Calculated properties

According to ωB97M-V/SMD//B3LYP-D4, the fourth transition state in the aqueous cleavage of the B-N bond of B(NH2)(OH)-NHB(NH2)2 (a cluster model of boron nitride) by water (3 further explicit waters, in pure water, associative path; at this point: H transfer) has a bond order (Wiberg) of the B–N linkage to the departing fragment of 0.56, an IAO partial charge of the central B of 0.85 e and a net atomic charge of the leaving N from IAO population analysis of -0.73 e.
According to ωB97M-V/SMD//B3LYP-D4, the first intermediate in the aqueous cleavage of the B-N bond of B(OH)2-NHBH2 (a cluster model of boron nitride) by water (3 further explicit waters, in pure water, associative path; at this point: adduct) (remark: a structure keeps a stray imaginary mode) has a bond order (Wiberg) of the B–N linkage to the departing fragment of 0.78, an IAO partial charge of the central B of 0.87 e and a net atomic charge of the leaving N from IAO population analysis of -0.81 e.